Computed values

r2SCAN predicts that ordered InAs₀.₅P₀.₅ in P4/mmm (+0.75% shear strain between [001] and [110]) (remark: doubtful) has a mean Fermi velocity of 6.342 10⁵ m/s.
LAK gives B11 TiAg (+1.6% uniaxial strain along [110], other dimensions held) (remark: doubtful) a mean Fermi velocity of 4.558 10⁵ m/s.
PBEsol gives SrRuCuZn in R3m (remark: doubtful) a mean Fermi velocity of 3.949 10⁵ m/s.
TM predicts that Ni₃Mg in I4/mmm has a mean Fermi velocity of 2.097 10⁵ m/s, a spin polarisation near the Fermi level of -64.97 % and a largest spin moment on one atom of 0.587 μB.
PBEsol predicts that FeIr₂Ge in Fm-3m has a mean Fermi velocity of 2.010 10⁵ m/s, a spin polarisation near the Fermi level of -65.12 % and a largest spin moment on one atom of 2.788 μB.
LDA predicts that B2 IrAl in Pm-3m (+1.5% biaxial strain in the (111) plane, other dimensions held) (remark: doubtful) has a mean Fermi velocity of 3.966 10⁵ m/s.
PBEsol gives PuGa₂ in P6/mmm a mean Fermi velocity of 1.391 10⁵ m/s, a spin polarisation near the Fermi level of 69.48 % and a largest spin moment on one atom of 5.007 μB.
PBEsol gives L12 TiRh₃ (+3.6% biaxial strain in the (110) plane) a mean Fermi velocity of 3.721 10⁵ m/s, an energy relative to the unstrained cell of 54.26 meV/atom and a mean in-plane stress, positive in tension of 16.50 GPa.
PBEsol predicts that Au₃Sn in Fm-3m (remark: doubtful) has a mean Fermi velocity of 11.09 10⁵ m/s.
PBEsol predicts that Ni₂CoPb in F-43m (on the lattice of Ni2CoSn) has a mean Fermi velocity of 2.153 10⁵ m/s.
r²SCAN-L predicts that beta-CoGa has a mean Fermi velocity of 2.557 10⁵ m/s.
PBEsol predicts that Fe2MnPd in Fm-3m (at 10 GPa) has a mean Fermi velocity of 1.769 10⁵ m/s and a largest spin moment on one atom of 2.535 μB.